Simulation summary

Q: What does r2SCAN-D4//ωB97X-D3(BJ) give for the gas-phase dissociative electron attachment e⁻ + Fe(CO)2(NO) → Fe(CO)(NO)⁻ + CO (remark: not checked against measurements)?
A: The thermochemical threshold energy at 0 K is 0.69 eV.

Task: estimate the HSE06 result for an In atom (bonded to 6 O at 2.14 to 2.38 Å; 4.6 Å into the amorphous InGaZn4O7 from the interface) in a stack of amorphous HfO2 on amorphous InGaZn4O7 (remark: one small model of the interface).
Answer: intrinsic-atomic-orbital (IAO) charge of In (ground state) 1.08 e